Calculated properties

Task: estimate the r2SCAN meta-GGA result for VMnIrRh in Pmmm (+4.5% biaxial strain in the (001) plane) (remark: doubtful).
Answer: mean in-plane normal stress in the tension-positive convention 9.816 GPa

Q: What does DFT (PBEsol) give for CoCu5Ni2 in I4/mmm?
A: The net spin moment is 0.2 μB/atom.